First-principles data

Calculations on a free-standing (010) film of 6 cation layers cut from antipolar orthorhombic (Pbca) HfO2 (indexed on a 10.0 × 5.2 × 5.0 Å cell, at +3% biaxial strain, bare) with r2SCAN+rVV10 (remark: not checked against measurements) yield a specific surface energy (mean of both faces, relative to the equally strained crystal) of 1.87 J/m^2, an E − E_bulk(monoclinic P21/c, unstrained) of 623.6 meV per cation, a total energy of the uncleaved crystal at matching strain relative to that of undeformed monoclinic bulk (space group P21/c) of 104.7 meV per cation and a magnitude of the vacuum-level step across the film of 0.00 eV.
Calculations on tricarbonyl(1,3-cyclohexadiene)ruthenium adsorbed on a full inhibitor layer of acetylacetone (enol) (bound by Hacac + NH2* → C5H7O2* + NH3; 3.4 per nm²), less one molecule per cell, on non-crystalline Si3N4 with 4.3 surface NH2 and 4.3 surface NH per square nanometer (1.16 nm² surface unit cell, gas-phase pressure of 10 Pa) with transition-state theory on optB88-vdW//r2SCAN+rVV10 (remark: not checked against measurements; one patch of a glass that a learned potential made; the slab has a lower form; with estimated vibrations) yield a log10(equilibrium coverage) of the molecularly adsorbed species at 250 °C, as a fraction of sites and with reactions neglected of -5.5.